Calculations on tetragonal Sr2ZrTiO6 (P4/m) with rigid-ion Morse (force field) (remark: doubtful: the cell and its end members may not have kept one structure) yield an energy of mixing ΔE_mix (reference states: SrTiO3 and SrZrO3, both in space group P4/mbm) of 11.00 meV per atom.